r²SCANh run on tetragonal ZnY2SiN4 (I-42m, tetragonal), on the lattice of ZnY2GeN4 finished: calculated direct band gap = 2.574 eV
HSE06 run on orthorhombic Cd3HgS4 (Amm2, orthorhombic) finished: calculated direct band gap = 1.765 eV, optical transition energy (median) = 6.658 eV
HSE06 run on Sr2Ca2AsBiO (I4mm), +3% biaxial strain in the (110) plane finished: calculated direct band gap = 1.673 eV, optical transition energy (median) = 4.299 eV
TASK run on rhombohedral In2Al5P3Sb4 (R3m, rhombohedral) finished: calculated direct band gap = 0.790 eV